Simulation summary

derived from Eliashberg theory (on r²SCAN's linear response, with PBEsol's spin-orbit correction) gives Ti3TaN4 (titanium tantalum nitride) (Pm-3m) (spin-orbit: if heavy) a J_d (clean limit) of 398 MA/cm².